Calculated properties

formula, symmetry, case, method, result
Ge5Si, P3m1, at 1.5 GPa, PBEsol, lattice constant a 3.965 Å; lattice constant c 9.698 Å; density 4.921 g/cm³; mean distance to the nearest neighbour 2.416 Å; shortest distance from Si to its first shell of neighbours 2.391 Å; longest distance from Si to its first shell of neighbours 2.414 Å
Ti3IrSi4, Pm, -0.8% biaxial strain in the (001) plane, r2SCAN, lattice constant a 4.876 Å; lattice constant b 3.730 Å; lattice constant c 6.284 Å; density 6.514 g/cm³; mean distance to the nearest neighbour 2.461 Å; shortest distance from Ir to its first shell of neighbours 2.464 Å